DFT results

HSE06 predicts that Ni on Si's site in diamond cubic Si in Fd-3m (charge +1, spin 1/2, about C3v symmetry, nucleus: Si with 1 Ni at 2.28 Å and 3 Si at 2.36 Å, 2.28 Å from the atom with the most spin) (remark: sensitive to the k-mesh; the isotropic part lacks core polarization) has an isotropic HFCC of ²⁹Si of -117 MHz and a silicon-29 dipolar hyperfine coupling constant (A∥ − A_iso)/2 of -30.3 MHz.

HSE06 gives a Ti interstitial defect in 4H-silicon carbide (4H polytype, charge +3, spin 1/2, about Cs symmetry, nucleus: Si with 4 C at 1.77 to 2.13 Å and 1 Ti at 2.23 Å, 2.23 Å from the atom with the most spin) (remark: the isotropic part lacks core polarization) an isotropic HFCC of ²⁹Si of 6.39 MHz and a silicon-29 dipolar hyperfine coupling constant (A∥ − A_iso)/2 of -4.17 MHz.